Calculated properties

At the DD-PBE0 on r²SCAN+rVV10 geometries level, Bi/Li-substituted CaTiO$_{3}$ in the perovskite structure (1 Ca-site Bi and 1 Ca-site Li per 8 f.u.) (cell relaxed to zero stress, most favorable configuration found, in space group Pm) (remark: not checked against measurements) shows a calculated energy band gap of 3.5 eV. At the DFT (LDA) level, polar orthorhombic (Pca21) Hf0.5Zr0.5O2 with Sc on 12.5% of the cation sites and compensating vacancies on 3.12% of the O sites (clamped to the polar phase's (001) plane at -2% biaxial strain, in its own lowest orientation, one quasi-random Hf14Zr14Sc4O62 cell) (remark: not checked against measurements) shows a calculated energy band gap (counting any defect levels) of 3.6 eV.